First-principles data

An O atom (neighbours Zn at 1.96 Å (which has 4 O), In at 2.02 Å (5 O), In at 2.12 Å (6 O)) in amorphous indium gallium zinc oxide with an atomic ratio of In:Ga:Zn = 4:1:1 (pristine structure from quench run 2, 1 eV line broadening, absolute energy scale set by the measured peak of ZnO) was studied in r²SCAN with half a core hole (remark: such values missed their lab check; a learned potential made the glass), where its onset of the O K-edge absorption (where the cross-section reaches 0.25 Mb) equals 531.28 eV, its centroid of the O K-edge absorption (over 528 to 548 eV) equals 538.51 eV, its peak energy of the O K-edge absorption (1st of 3 peaks) equals 533.3 eV, its peak energy of the O K-edge absorption (2nd of 3 peaks) equals 538.3 eV and its peak energy of the O K-edge absorption (3rd of 3 peaks) equals 540.9 eV.